Computed values

transition-state theory on r2SCAN+rVV10 run on amorphous HfO₂ with 6.7 OH/nm², trichloro(cyclopentadienyl)hafnium adsorbed on a full inhibitor layer of butanethiol (bound by BuSH + OH* → C4H9S* + H2O; 3.3 per nm²), surface cell area 1.19 nm², p = 10 Pa (remark: not checked against measurements; one patch of a glass that a learned potential made; with estimated vibrations) finished: log10 θ_mol,eq (fractional, non-reactive) at 250 °C = -2.0
transition-state theory on rev-vdW-DF2//r2SCAN+rVV10 run on bare W(110), HfCl4 adsorbed on a full inhibitor layer of acetone (bound by acetone → C3H5O* + ½ H2; 4.7 per nm²), less one molecule per cell,, 1.48 nm² cell, gas at 10 Pa (remark: not checked against measurements; with estimated vibrations) finished: log10 θ_mol,eq (fractional, non-reactive) at 250 °C = -7.8
transition-state theory on r2SCAN+rVV10 run on bare (100) face of TiN, MoO2Cl2 adsorbed on a full inhibitor layer of isopropanol (bound by iPrOH → C3H7O* + ½ H2; 5.0 per nm²), less one molecule per cell,, surface cell area 1.78 nm², p = 10 Pa (remark: not checked against measurements; it binds more strongly between the inhibitors; with estimated vibrations) finished: log10 θ_mol,eq (fractional, non-reactive) at 400 °C = -0.5
transition-state theory on optB88-vdW//r2SCAN+rVV10 run on clean Ru(0001) surface, TiBr4 adsorbed on a full inhibitor layer of (dimethylamino)trimethylsilane (bound by SiMe3(NMe2) → SiC5H14N* + ½ H2; 1.9 per nm²), less one molecule per cell,, surface cell area 1.57 nm², p = 10 Pa (remark: not checked against measurements; with estimated vibrations) finished: log10 θ_mol,eq (fractional, non-reactive) at 400 °C = 0.0
transition-state theory on HSE06-D3(BJ)//r2SCAN+rVV10 run on alpha-cristobalite SiO₂(101) with 4.9 surface hydroxyls per nm² present as single silanols, bis(cyclopentadienyl)ruthenium adsorbed, surface cell area 1.63 nm², p = 10 Pa (remark: not checked against measurements) finished: log10 θ_mol,eq (fractional, non-reactive) at 250 °C = -5.0
transition-state theory on r2SCAN+rVV10 run on clean Cu(111) surface, bis(acetylacetonato)dicarbonylruthenium adsorbed on a full inhibitor layer of aniline (bound by aniline → C6H6N* + ½ H2; 5.4 per nm²), surface cell area 1.48 nm², p = 10 Pa (remark: not checked against measurements; with estimated vibrations) finished: log10 θ_mol,eq (fractional, non-reactive) at 250 °C = -10.6